Computed values

At the r²SCAN level, a Zn atom (bonded to 4 O; to 5 O without the defect; 2.16 Å from the defect) at an O vacancy (charge 0; the missing O was bonded to 1 In, 2 Ga and 1 Zn; nearest metals Ga at 1.5 Å, Ga at 1.7 Å, Zn at 2.2 Å, In at 2.4 Å and Ga at 3.5 Å) in amorphous InGaZnO4 (remark: not checked against measurements; a learned potential made the glass; with the core hole its sign may differ) shows an initial-state Zn 1s binding-energy shift (relative to its element's mean in the defect-free film) of 0.29 eV and an initial-state Zn 1s binding-energy shift (relative to the same atom without the defect) of 0.56 eV.